Simulation summary

LaY3Rh3PtSbTe3(120) surface in Amm2, no. 38 by r2SCAN+rVV10 (remark: may be polar) → surface energy γ 1.2 J/m^2
BaLa4Si3O13 in P21/m, (010) surface by DFT-r2SCAN (remark: may be polar) → surface energy γ 1.8 J/m^2